Simulation summary

Formula & Space group & Theory & Calculated minimum direct band gap [eV] \\
\hline
KNiCrF6 & F-43m, #216 & r²SCAN+U+rVV10 & 3.58 \\